DFT results

Calculations on the (11-20) surface of Ba2Ag2CS (P-6m2) (8.5 Å film) with DFT-LDA yield a density of states within about 0.2 eV of the Fermi level of 0.597 states/eV per atom.
With GGA-PBE, we obtain for the (100) surface of platinum dibismuthide (PtBi2) (I4/mmm) (film 8.5 angstroms in thickness) a density of states within about 0.2 eV of the Fermi level of 0.480 states/eV per atom.
With r2SCAN+SOC, we obtain for the (11-20) surface of theta-tantalum nitride (film 10.3 angstroms in thickness) a density of states within about 0.2 eV of the Fermi level of 0.399 states/eV per atom.
With GGA-PBEsol, we obtain for the (110) surface of ordered Hf0.75Ti0.25C (P4/mmm) (film 4.5 angstroms in thickness) (remark: doubtful) a density of states within about 0.2 eV of the Fermi level of 0.107 states/eV per atom.
With RPBE, we obtain for the (110) surface of ordered Zr0.5Ti0.5Si2 (F222) (film 6.4 angstroms in thickness) a density of states within about 0.2 eV of the Fermi level of 0.515 states/eV per atom.
With GGA-PBE, we obtain for NbTaTiC3 (Imm2) a density of states within about 0.2 eV of the Fermi level of 0.323 states/eV per atom.
With BLYP, we obtain for the (311) surface of fcc silver (film 12.5 angstroms in thickness) a density of states within about 0.2 eV of the Fermi level of 0.265 states/eV per atom.
With GGA-PBE, we obtain for the (010) surface of PtIrGeSi (Pmc21) (film 12.2 angstroms in thickness) a density of states within about 0.2 eV of the Fermi level of 0.210 states/eV per atom.
With r²SCAN, we obtain for the (110) surface of BaMg2Tl (Fm-3m) (5.4 Å film) (remark: doubtful) a density of states within about 0.2 eV of the Fermi level of 0.780 states/eV per atom.
With GGA-PBE, we obtain for the (001) surface of MoPt2-type Ni2V (film 7.5 angstroms in thickness) a density of states within about 0.2 eV of the Fermi level of 1.464 states/eV per atom.
With WC, we obtain for the (11-20) surface of RuW (R-3m) (film 8.3 angstroms in thickness) a density of states within about 0.2 eV of the Fermi level of 0.941 states/eV per atom.
With GGA-PBEsol, we obtain for ordered MnP0.5As0.5 (Pmc21) a density of states within about 0.2 eV of the Fermi level of 0.518 states/eV per atom, a spin polarisation near the Fermi level of -53.12 % and a largest spin moment on one atom of 1.538 μB.
With GGA-PBE, we obtain for the (110) surface of CsCl-type LaZn (Pm-3m) (5.3 Å film) a density of states within about 0.2 eV of the Fermi level of 1.509 states/eV per atom.
Calculations on a (110) film of calcium (Ca) (thickness ≈ 14 Å, Ba substituted for the outermost Ca) with GGA-PBEsol yield a density of states within about 0.2 eV of the Fermi level of 1.547 states/eV per atom.
Calculations on the (010) surface of eta-AuSn4 (Ccce) (11.8 Å film) with optB88-vdW (remark: doubtful) yield a density of states within about 0.2 eV of the Fermi level of 0.527 states/eV per atom.
With DFT-LDA, we obtain for B2 CoFe (Pm-3m) a density of states within about 0.2 eV of the Fermi level of 0.864 states/eV per atom, a mean Fermi velocity of 3.340 10⁵ m/s, a spin polarisation near the Fermi level of -61.33 % and a largest spin moment on one atom of 2.690 μB. In the lab, it shows an ordered moment of 3.05 μB (ordered CsCl type, for Fe, approximate).